DFT results

r2SCAN+rVV10 run on K2PbCr2O8 [R-3m] finished: volume = 14.7 Å³/atom
DFT-r2SCAN run on ordered Mn3Ge0.5Si0.5 [C2/m] finished: volume = 13.4 Å³/atom